Q: What does r²SCAN give for Ca2Ni4GaSn3 intermetallic in P-4m2?
A: The Ca 3d contribution to N(E_F) in states per eV per Ca atom is 0.40, the Ni 3d contribution to N(E_F) in states per eV per Ni atom is 0.60, the Ga 4s contribution to N(E_F) in states per eV per Ga atom is 0.046, the Ga 4p contribution to N(E_F) in states per eV per Ga atom is 0.47, the Sn 5s contribution to N(E_F) in states per eV per Sn atom is 0.044 and the Sn 5p contribution to N(E_F) in states per eV per Sn atom is 0.47.

Task: estimate the r²SCAN result for IrPt2Cu intermetallic in R-3m.
Answer: Ir 5d contribution to N(E_F) in states per eV per Ir atom 1.45, Pt 5d contribution to N(E_F) in states per eV per Pt atom 1.00 and Cu 3d contribution to N(E_F) in states per eV per Cu atom 0.27

Task: estimate the r²SCAN result for Sr2RuPtIn4 intermetallic in Amm2.
Answer: Sr 4d contribution to N(E_F) in states per eV per Sr atom 0.35, Ru 4d contribution to N(E_F) in states per eV per Ru atom 1.24, Pt 5d contribution to N(E_F) in states per eV per Pt atom 0.15, In 5s contribution to N(E_F) in states per eV per In atom 0.053 and In 5p contribution to N(E_F) in states per eV per In atom 0.46

Task: estimate the r²SCAN result for Sc2Ti3Zn2 intermetallic in R3m.
Answer: Sc 3d contribution to N(E_F) in states per eV per Sc atom 0.71, Ti 3d contribution to N(E_F) in states per eV per Ti atom 0.78 and Zn 3d contribution to N(E_F) in states per eV per Zn atom 0.016

Task: estimate the r²SCAN result for Fe5Pt4Au intermetallic in P4/mmm.
Answer: Fe 3d contribution to N(E_F) in states per eV per Fe atom 0.81, Pt 5d contribution to N(E_F) in states per eV per Pt atom 0.23 and Au 5d contribution to N(E_F) in states per eV per Au atom 0.17

Task: estimate the r²SCAN result for ScRh2Cu in P4/mmm.
Answer: Sc 3d contribution to N(E_F) in states per eV per Sc atom 0.37, Rh 4d contribution to N(E_F) in states per eV per Rh atom 1.29 and Cu 3d contribution to N(E_F) in states per eV per Cu atom 0.43

Q: What does r²SCAN give for HfAg4Zn5 intermetallic in P4/mmm?
A: The Hf 5d contribution to N(E_F) in states per eV per Hf atom is 1.22, the Ag 4d contribution to N(E_F) in states per eV per Ag atom is 0.036 and the Zn 3d contribution to N(E_F) in states per eV per Zn atom is 0.009.

Task: estimate the r²SCAN result for scandium iridium sulfide (Sc7Ir2S2) in Imm2.
Answer: Sc 3d contribution to N(E_F) in states per eV per Sc atom 0.63, Ir 5d contribution to N(E_F) in states per eV per Ir atom 0.15 and S 3p contribution to N(E_F) in states per eV per S atom 0.017